- free-standing rutile (P42/mnm) TiO$_2$(110) slab with 6 cation layers, 2×1 cell, bare, 1 Si_Ti per 38 Å² cell, dopants in the second cation layer: PBEsol on r2SCAN+rVV10 geometries (remark: the same calculation in r2SCAN+rVV10 missed its lab check) segregation energy relative to the film center (negative = favorable) -0.059 eV per Si